With PET-OMat-S (machine-learned potential), we obtain for C2CrMo2N2Ti (space group P3m1) (superlattice, 1/1 stacking) an E_f of -0.43 eV per atom.